{"compound": "amorphous Ta2O5 with 4.7 OH/nm²", "system": "reaction C3H9OSi* + H2 → C3H10OSi + H* at a full inhibitor layer of (dimethylamino)trimethylsilane (bound by SiMe3(NMe2) + H* → SiC3H9* + C2H7N; 3.9 per nm²), 1.27 nm² cell, gas at 10 Pa", "method": "transition-state theory on optB88-vdW//r²SCAN+rVV10", "remark": "r2SCAN+rVV10 missed its lab check on layers' densities and losses; one patch of a glass that a learned potential made; the slab has a lower form", "Arrhenius activation energy Ea with the adsorbed state as initial state, T = 250 °C [eV]": 1.71, "log10 k_fwd (k_fwd in s⁻¹, adsorbed reactant) at 250 °C": -6.9, "base-10 logarithm of the reactive sticking coefficient, 250 °C": -19.3}
{"compound": "β-Si3N4", "system": "substitutional rhenium on the silicon site, net spin 0 μB at charge -1 and 1 μB at charge -2, in a metastable form at charge -1", "method": "HISS", "remark": "one charge is never the lowest (negative U); such values missed their lab check", "spectral width of the emission at T = 0 K (e⁻ capture, initial q = -1) [eV]": 0.51, "PL band width W(0 K) for hole capture by the -2 state [eV]": 0.53}
{"compound": "SiMe2(NMe2)2 adsorbed on bare Ti(0001)", "system": "coverage 0.84 per nm², reacted: split into SiC4H10N (on Ti), 2 × H (on Ti) and C2H6N (on Ti), 1 Si-N and 2 C-H bonds opened", "method": "rev-vdW-DF2", "remark": "the same calculation in r2SCAN+rVV10 missed its lab check; the program warned about an electronic state; other products may be lower", "adsorption energy of the reacted state relative to the gas-phase molecule (negative if exothermic) [eV]": -4.45}
{"compound": "gas-phase abstraction from MoF5 by atomic hydrogen to form MoF4 and HF", "method": "ωB97X-D3(BJ)", "Hirshfeld atomic charge of molybdenum in product 1 [e]": 1.01, "r_H–F (new bond in product 2) [angstrom]": 0.93, "Mayer bond order of the new H-F bond in the second product": 0.97}
{"compound": "aqueous oxidation of the Ge-Si bond of GeH-Si at a corner of a ten-atom cage cut from silicon and capped with H, as on a (111) face, with Si elsewhere (a cluster model of SiGe) by peracetic acid", "system": "3 further explicit waters, etchant at 1 mol/L, multistep oxidation", "method": "ωB97M-V/SMD//B3LYP-D4", "remark": "this method missed its lab check", "ΔGRC relative to isolated reactants (T = 25 °C) [kJ/mol]": 22.3, "ΔG(separated reactants → TS1) for Si-O formation with 2 H transfers at 25 °C [kJ/mol]": 94.8, "ΔG(INT) vs. separated reactants (bond intact, 25 °C) [kJ/mol]": 91.0, "Gibbs energy of the second transition state relative to the separated reactants (Ge-O forms, Ge-Si breaks, O-O breaks and 2 H transfers, 25 °C) [kJ/mol]": 115.3, "ΔG of the product complex vs. separated reactants (25 °C) [kJ/mol]": -381.1}
{"compound": "gas-phase reaction Ti(MeCp)I3 → Ti(MeCp)I2 + I", "method": "PBE0-D3(BJ)", "bond-breaking enthalpy at 298 K [kJ/mol]": 212.1, "reaction entropy change at 298 K, 1 bar [J/(mol K)]": 153}
{"compound": "gaseous CrO2", "system": "name: chromium dioxide", "method": "ωB97M-V//ωB97X-D3(BJ)", "remark": "not checked against measurements", "vertical electron affinity [eV]": 2.34, "EA (adiabatic) [eV]": 2.50, "vertical detachment energy (VDE) of the anion [eV]": 2.63}
{"compound": "AlH2I on the Al/Sc-terminated (111) surface of Al3Sc", "method": "detailed balance with unit sticking on r²SCAN+rVV10//rev-vdW-DF2", "remark": "the same calculation in rev-vdW-DF2 missed its lab check on binding energies; some starts fell apart, so it may be short-lived", "log10 of the rate constant for desorption in s⁻¹ at 200 °C": -4.6, "log10 of the rate constant for desorption in s⁻¹ at 300 °C": -1.0, "log10 of the rate constant for desorption in s⁻¹ at 400 °C": 1.6}
{"compound": "polar orthorhombic (Pca21) ZrO2 with Mg on 9.38% of the cation sites and compensating vacancies on 4.69% of the O sites", "system": "stress-free, one quasi-random Zr29Mg3O61 cell, uniform polarization reversal through the tetragonal structure", "method": "r²SCAN+rVV10", "remark": "not checked against measurements; a more distorted form of the stress-free polar phase is lower; probably an upper bound", "barrier height for polarization switching [meV per formula unit]": 17.1}
{"compound": "(112) slab of tetragonal MoSi2 with one O atom substituted at the Mo site 5.0 Å below its Si-terminated surface", "system": "O relaxes off the site", "method": "rev-vdW-DF2", "remark": "this method missed its lab check on pure metals", "substitution energy of O for Mo (O referenced to gas-phase H2O minus H2, Mo to solid Mo) [eV]": 3.63}
{"compound": "aqueous [CrO4]²⁻ ion", "system": "tetrahedral, singlet", "method": "B3LYP-D4/C-PCM with no outer waters", "highest vibrational wavenumber in the harmonic approximation [1/cm]": 898}
{"compound": "α-Ga2O3", "space_group": "R-3c", "system": "Sn on Ga's site", "method": "DFT-r2SCAN", "tin Bader net charge at a total defect charge of +1 [e]": 2.58}